Crystal; Space group; Theory; Neel temperature [K]; Mean field temperature [K]; Curie Weiss temperature [K]; Magnon bandwidth [meV]; Fastest magnon speed [km/s]
AgCoF4; Cmmm; r²SCAN+U; 50; 70; 7.9; 14; 2.6